## rhombohedral Ga2AlScO6 [R3]
DFT-PBE results
remark: doubtful: it includes the strain energy of another functional's geometry
formation energy referenced to the R3c phases of AlGaO3 and ScGaO3: 11.31 meV per atom